Within DFT (r2SCAN), a (110) film of Sc3RuAg2 (about 9 Å thick (on the ordered crystal's own axes)) is found to have a calculated band gap of 0.0 eV.